Computed values

When InAl4N5 (Cmc21) is calculated with r2SCAN+rVV10, Reuss's bound at 300 K, the Reuss bulk modulus at room temperature from dispersion-corrected r2SCAN is 191.4 GPa. We ran r2SCAN+rVV10, Reuss's bound at 300 K on AlInN₂ (No. 33) and found that its Reuss bulk modulus at room temperature from dispersion-corrected r2SCAN is 172.0 GPa.